Simulation summary

| compound | system | method | remark | molecular desorption activation energy from the local Arrhenius slope at 250 °C [eV] | base-10 logarithm of the Arrhenius A factor for non-dissociative desorption in s⁻¹ at 250 °C | log10 of the molecular desorption rate constant in s⁻¹ at 150 °C | log10 of the molecular desorption rate constant in s⁻¹ at 250 °C | log10 of the molecular desorption rate constant in s⁻¹ at 350 °C |
|---|---|---|---|---|---|---|---|---|
| amorphous SiO<sub>2</sub> with 4.1×10¹⁴ OH/cm² | dichlorobis(cyclopentadienyl)hafnium adsorbed on a full inhibitor layer of (dimethylamino)trimethylsilane (bound by SiMe3(NMe2) + H* → SiC3H9* + C2H7N; 2.8 per nm²), less one molecule per cell,, simulation cell cross-section 1.45 nm² | transition-state theory on r²SCAN+rVV10 | not checked against measurements; one patch of a glass that a learned potential made; the slab has a lower form; with estimated vibrations | 0.74 | 17.6 | 8.9 | 10.6 | 11.7 |